First-principles data

BiSc3O6 in No. 148 by DFT (r2SCAN) => volume 14 Å³ per atom